Computed values

According to PET-OMAD-S (machine-learned potential), TeSe7 (Pm-3m) (remark: doubtful: the cell and its end members may not have kept one structure) has a mixing energy relative to Te and Se in the Pm3̄m structure of 9.760 meV/atom.

At the PBEsol level, tetragonal TeSe (P4/mmm, #123) (remark: doubtful: the cell and its end members may not have kept one structure) shows a mixing energy relative to Te and Se in the Pm3̄m structure of 0.727 meV/atom.

According to LDA, cubic Te₅Se₃ (Pm3̄m, #221) (remark: doubtful: it includes the strain energy of another functional's geometry) has a mixing energy relative to Te and Se in the Pm3̄m structure of 3.738 meV/atom.